{"compound": "Hf₂N (dihafnium nitride)", "space_group": "P3̄m1, trigonal", "method": "r²SCAN", "phonon-limited resistivity at 300 K [μΩ cm]": 42.2}
{"compound": "BaAuSn", "space_group": "P6₃/mmc, hexagonal", "method": "GGA-PBEsol", "phonon-limited resistivity at 300 K [μΩ cm]": 100.2}
{"compound": "CaNi₂As₂", "space_group": "I4/mmm, tetragonal", "method": "r²SCAN", "phonon-limited resistivity at 300 K [μΩ cm]": 23.7}
{"compound": "hexagonal zirconium ruthenium phosphide", "method": "r²SCAN", "remark": "doubtful", "phonon-limited resistivity at 300 K [μΩ cm]": 255.0}
{"compound": "HfGaAl", "space_group": "Imma, orthorhombic", "method": "GGA-PBEsol", "phonon-limited resistivity at 300 K [μΩ cm]": 30.3}
{"compound": "Ti₂As", "space_group": "P6̄2m, hexagonal", "method": "r²SCAN", "remark": "doubtful", "phonon-limited resistivity at 300 K [μΩ cm]": 262.8}
{"compound": "PtB (platinum monoboride)", "space_group": "Pnma, orthorhombic", "system": "constrained to the NiB lattice", "method": "GGA-PBEsol", "phonon-limited resistivity at 300 K [μΩ cm]": 12.5}
{"compound": "ZrMo5Ge2", "space_group": "P-4m2", "method": "r²SCAN", "phonon-limited resistivity at 300 K [μΩ cm]": 29.9}
{"compound": "Pd3Sn", "space_group": "I4/mmm", "system": "on the lattice of Ni3Sn", "method": "GGA-PBEsol", "phonon-limited resistivity at 300 K [μΩ cm]": 2.4}
{"compound": "CaScNi₂Al₄", "space_group": "Amm2, orthorhombic", "system": "constrained to the YScNi₂Al₄ lattice", "method": "r²SCAN", "phonon-limited resistivity at 300 K [μΩ cm]": 21.8}
{"compound": "BaZnGa", "space_group": "P6̄m2, hexagonal", "method": "GGA-PBEsol", "remark": "doubtful: two programs disagree under PBEsol", "phonon-limited resistivity at 300 K [μΩ cm]": 56.7}
{"compound": "TaNbGe", "space_group": "Fmmm, orthorhombic", "method": "r²SCAN", "phonon-limited resistivity at 300 K [μΩ cm]": 66.1}